Computed values

Formula	Space group	System	Theory	Remark	Result
sapphire (Al2O3)	-	C substitutional on O neighboring a Zn substitutional on Al, charge -1, spin 1, about C1 symmetry, nucleus: O with 3 Al at 1.82 to 1.93 Å and 1 Zn at 1.96 Å, 2.88 Å from the atom with the most spin	PBEsol on HSE06 geometries	-	isotropic ¹⁷O hyperfine coupling a -14.8 MHz; axial ¹⁷O hyperfine coupling b (A∥ = a + 2b) -3.29 MHz; quadrupole coupling eQVzz/h of ¹⁷O 2.15 MHz; net spin on the atom (in its Voronoi cell) 0.044 electrons
monoclinic HfO2	-	Zr substitutional on Hf neighboring a vacant O site, charge +1, spin 1/2, on the O site with 3 Hf at a mean 2.08 Å, about C1 symmetry, nucleus: O with 4 Hf at 2.10 to 2.29 Å, 6.01 Å from the atom with the most spin	PBEsol on HSE06 geometries	-	isotropic ¹⁷O hyperfine coupling a -14.1 MHz; axial ¹⁷O hyperfine coupling b (A∥ = a + 2b) -1.47 MHz; quadrupole coupling eQVzz/h of ¹⁷O -0.97 MHz; net spin on the atom (in its Voronoi cell) 0.011 electrons
monoclinic ZrO2	P21/c	Ga on Zr's site next to a vacancy of O, charge 0, spin 1/2, on the O site with 3 Zr at a mean 2.09 Å, about C1 symmetry, nucleus: O with 1 Ga at 2.01 Å and 2 Zr at 2.04 to 2.07 Å, 3.67 Å from the atom with the most spin	r2SCAN on HSE06 geometries	this charge is never the stable one; in a test radical the isotropic part was over 25% off the all-electron value	isotropic ¹⁷O hyperfine coupling a -23.3 MHz; axial ¹⁷O hyperfine coupling b (A∥ = a + 2b) -4.00 MHz
β-Ga2O3	C2/m, No. 12	Al substitutional on Ga neighboring a Zn substitutional on Ga, charge +1, spin 1, on the Ga site with 4 O at a mean 1.84 Å and the Ga site with 6 O at a mean 2.00 Å, about C1 symmetry, nucleus: O with 1 Ga at 1.92 Å, 1 Al at 1.97 Å and 1 Zn at 2.02 Å, with the most spin	PBEsol on HSE06 geometries	-	isotropic ¹⁷O hyperfine coupling a -17.1 MHz; axial ¹⁷O hyperfine coupling b (A∥ = a + 2b) -40.6 MHz; quadrupole coupling eQVzz/h of ¹⁷O -5.38 MHz; net spin on the atom (in its Voronoi cell) 0.525 electrons
ordered Hf0.5Zr0.5O2	Pc, No. 7	Ta substitutional on Hf, polar orthorhombic phase, Hf and Zr in alternate (001) planes, charge -2, spin 1/2, about C1 symmetry, nucleus: O with 1 Ta at 2.14 Å, 2 Zr at 2.19 to 2.23 Å and 1 Hf at 2.24 Å, 2.14 Å from the atom with the most spin	r2SCAN on HSE06 geometries	this charge is never the stable one; in a test radical the isotropic part was over 25% off the all-electron value	isotropic ¹⁷O hyperfine coupling a -1.88 MHz; axial ¹⁷O hyperfine coupling b (A∥ = a + 2b) -2.78 MHz
argutite (GeO2)	-	As substitutional on Ge neighboring an As substitutional on Ge, charge +1, spin 1/2, about C2v symmetry, nucleus: O with 2 Ge at 1.87 to 1.88 Å and 1 As at 1.94 Å, 1.94 Å from the atom with the most spin, mean of 2 alike	r2SCAN on HSE06 geometries	this charge is never the stable one; in a test radical the isotropic part was over 25% off the all-electron value	isotropic ¹⁷O hyperfine coupling a -112 MHz; axial ¹⁷O hyperfine coupling b (A∥ = a + 2b) -10.5 MHz
MgO	Fm-3m	Li on Mg's site next to a vacancy of O, charge 0, spin 1/2, about C4v symmetry, nucleus: O with 6 Mg at 2.09 to 2.13 Å, 2.09 Å from the atom with the most spin, mean of 4 alike	DD-PBE0 on HSE06 geometries	-	isotropic ¹⁷O hyperfine coupling a -18.4 MHz; axial ¹⁷O hyperfine coupling b (A∥ = a + 2b) -3.35 MHz; quadrupole coupling eQVzz/h of ¹⁷O -0.51 MHz; net spin on the atom (in its Voronoi cell) 0.022 electrons
B4 ZnO	-	Pd substitutional on Zn, charge 0, spin 1, about Cs symmetry, nucleus: O with 3 Zn at 1.93 to 1.97 Å and 1 Pd at 2.13 Å, 2.13 Å from the atom with the most spin, mean of 2 alike	r2SCAN on HSE06 geometries	in a test radical the isotropic part was over 25% off the all-electron value	isotropic ¹⁷O hyperfine coupling a -14.7 MHz; axial ¹⁷O hyperfine coupling b (A∥ = a + 2b) -6.93 MHz
bixbyite In2O3	-	P substitutional on O, charge +2, spin 1/2, about C1 symmetry, nucleus: O with 4 In at 2.13 to 2.25 Å, 2.95 Å from the atom with the most spin	r2SCAN on HSE06 geometries	this charge is never the stable one; in a test radical the isotropic part was over 25% off the all-electron value	isotropic ¹⁷O hyperfine coupling a -15.0 MHz; axial ¹⁷O hyperfine coupling b (A∥ = a + 2b) -8.61 MHz
zircon-type HfSiO4	-	Si-on-Hf antisite neighboring a Si-on-Hf antisite, charge +3, spin 3/2, about C1 symmetry, nucleus: O with 1 Si at 1.71 Å and 1 Hf at 2.33 Å, 3.05 Å from the atom with the most spin	hybrid DFT (HSE06)	-	isotropic ¹⁷O hyperfine coupling a -17.4 MHz; axial ¹⁷O hyperfine coupling b (A∥ = a + 2b) -42.9 MHz; quadrupole coupling eQVzz/h of ¹⁷O -14.2 MHz; field-gradient asymmetry η 0.39; net spin on the atom (in its Voronoi cell) 0.886 electrons; net s spin on the atom (in its PAW sphere) 0.013 electrons